Calculated properties

Crystal	Space group	Case	Theory	Remark	Result
4H-silicon carbide	P6₃mc, hexagonal	Nb_C defect, 4H phase, Nb displaced from the quasi-cubic C site on relaxation, +1 charge state, without phonon-electron scattering, isotropic average	PBEsol (partly with r2SCAN force constants) + T-matrix and Boltzmann transport	the same calculation in r2SCAN missed its lab check on dopants that give free carriers; the defect's scattering is probably a little low; from a small supercell, whose images affect the defect strongly	lattice thermal conductivity at 300 K for a defect concentration of 1 × 10¹⁷ cm⁻³ 421 W/m·K; κL at 300 K with 1 × 10¹⁸ defects/cm³ 389 W/m·K; kL (300 K, defect conc. 1e19 cm⁻³) 270 W/m·K; lattice thermal conductivity (LTC) with 1 × 10^20 defects/cm^3 at T = 300 K 124 W/m·K
rhombohedral indium gallium zinc oxide	R3m, rhombohedral	Y_In defect, modeled as ordered, uncharged defects at 1E20/cm³	PBEsol (partly with r2SCAN force constants) + T-matrix and Boltzmann transport	the same calculation in r2SCAN missed its lab check; the real, disordered material conducts heat much less well	lattice thermal conductivity perpendicular to the c axis at 300 K 24.8 W/m·K; lattice contribution to the thermal conductivity in the c direction at 300 K 18.3 W/m·K
wurtzite aluminum nitride	P6₃mc, hexagonal	Hf_Al defect, defects of charge +1 at 1×10²⁰ cm⁻³, no scattering by free electrons or holes, mean over crystal directions	PBEsol (partly with r2SCAN force constants) + T-matrix and Boltzmann transport	the same calculation in r2SCAN missed its lab check on dopants that give free carriers; the defect's scattering is probably a little low	lattice thermal conductivity at 300 K with defect scattering from force-constant changes only 211 W/m·K